Simulation summary

amorphous InGaZnO4, O atom (neighbours Ga at 1.81 Å (which has 4 O), Zn at 1.86 Å (3 O), Zn at 2.03 Å (4 O); 3.14 Å from the defect) at an O vacancy (charge 0; the missing O was bonded to 1 In, 1 Ga and 1 Zn; nearest metals In at 1.6 Å, Ga at 1.7 Å, Zn at 2.2 Å, Zn at 3.0 Å and Ga at 3.6 Å), 1 eV broadening, energy scale calibrated to ZnO's measured peak | r²SCAN with half a core hole (remark: such values missed their lab check; a learned potential made the glass) | leading-edge position of the O K-edge XAS at σ_abs = 0.25 Mb 531.85 eV | spectral centroid E_c of the oxygen K-edge absorption in the range 528 to 548 eV 538.98 eV | oxygen K-edge absorption peak energy (1st of 3 peaks) 536.2 eV | position of the 2nd of 3 oxygen K-edge absorption peaks 539.0 eV | O K-edge absorption peak energy (3rd of 3 peaks) 545.0 eV
a-In-Zn-O (cation ratio In:Zn = 1:1), O atom (neighbours Zn at 1.96 Å (which has 4 O), In at 2.02 Å (5 O), In at 2.14 Å (6 O)), defect-free quenched configuration #1, spectral broadening 1 eV, measured ZnO peak used as the energy calibration standard | r²SCAN with half a core hole (remark: such values missed their lab check; a learned potential made the glass) | leading-edge position of the O K-edge XAS at σ_abs = 0.25 Mb 530.97 eV | spectral centroid E_c of the oxygen K-edge absorption in the range 528 to 548 eV 538.43 eV | oxygen K-edge absorption peak energy (1st of 3 peaks) 533.8 eV | position of the 2nd of 3 oxygen K-edge absorption peaks 536.3 eV | O K-edge absorption peak energy (3rd of 3 peaks) 539.7 eV
amorphous In-Ga-Zn oxide (In:Ga:Zn = 2:1:1), O atom (neighbours In at 2.13 Å (which has 5 O), In at 2.16 Å (5 O), Ga at 2.20 Å (5 O), In at 2.33 Å (5 O); 2.44 Å from the defect) at an O vacancy (charge +2; the missing O was bonded to 4 In; nearest metals In at 2.1 Å, In at 2.5 Å, In at 2.6 Å, In at 2.7 Å and Zn at 3.6 Å), 1 eV broadening, energy scale calibrated to ZnO's measured peak | r²SCAN with half a core hole (remark: such values missed their lab check; a learned potential made the glass) | leading-edge position of the O K-edge XAS at σ_abs = 0.25 Mb 530.94 eV | spectral centroid E_c of the oxygen K-edge absorption in the range 528 to 548 eV 538.24 eV | oxygen K-edge absorption peak energy (1st of 3 peaks) 532.8 eV | position of the 2nd of 3 oxygen K-edge absorption peaks 535.9 eV | O K-edge absorption peak energy (3rd of 3 peaks) 540.3 eV
amorphous In-Ga-Zn oxide (In:Ga:Zn = 4:1:1), O atom (neighbours Zn at 1.97 Å (which has 4 O), In at 2.17 Å (5 O), In at 2.25 Å (6 O), In at 2.33 Å (6 O)), defect-free, quenched sample 1, 1 eV broadening, energy scale calibrated to ZnO's measured peak | LAK with a full core hole on r²SCAN geometries (remark: such values missed their lab check; a learned potential made the glass) | leading-edge position of the O K-edge XAS at σ_abs = 0.25 Mb 531.36 eV | spectral centroid E_c of the oxygen K-edge absorption in the range 528 to 548 eV 538.01 eV | oxygen K-edge absorption peak energy (1st of 4 peaks) 533.3 eV | position of the 2nd of 4 oxygen K-edge absorption peaks 536.1 eV | O K-edge absorption peak energy (3rd of 4 peaks) 539.7 eV | energy position of peak 4 of 4 in the O K-edge X-ray absorption near-edge structure 543.2 eV
amorphous multicomponent oxide with In, Ga and Zn cations in a mole ratio of 3:1:2, O atom (neighbours Ga at 1.83 Å (which has 4 O), Zn at 1.98 Å (4 O), In at 2.16 Å (5 O), In at 2.57 Å (5 O); 3.87 Å from the defect) at an O vacancy (charge +2; the missing O was bonded to 3 In and 1 Zn; nearest metals Zn at 1.9 Å, In at 2.3 Å, In at 2.4 Å, In at 2.6 Å and In at 3.4 Å), convolved with a 1 eV broadening function, energies calibrated on the observed peak of ZnO | r²SCAN with a full core hole (remark: such values missed their lab check; a learned potential made the glass; includes a lasting rearrangement of the glass) | leading-edge position of the O K-edge XAS at σ_abs = 0.25 Mb 531.95 eV | spectral centroid E_c of the oxygen K-edge absorption in the range 528 to 548 eV 538.47 eV | oxygen K-edge absorption peak energy (1st of 3 peaks) 534.8 eV | position of the 2nd of 3 oxygen K-edge absorption peaks 537.5 eV | O K-edge absorption peak energy (3rd of 3 peaks) 541.1 eV